DFT results

formula, case, method, remark, WF of the uncoated surface [eV]
bare (111)-oriented iridium surface, "ordered monolayer of the thiol C11H24OS (R-SH → RS* + ½ H2, R = 11-hydroxyundecyl), 5.24 molecules per nm², 1 per cell", r2SCAN+rVV10 on rev-vdW-DF2 geometries, not checked against measurements, 5.64
clean (110) facet of RuO2, "ordered monolayer of the carboxylic acid C9H18O2 (R-COOH → RCOO* + H*, R = octyl, H* on a surface anion), 2.55 molecules per nm², 1 per cell", optB88-vdW on rev-vdW-DF2 geometries, not checked against measurements; r2SCAN+rVV10's magnetism here may be an artefact; noisy by about 0.05 eV, 5.75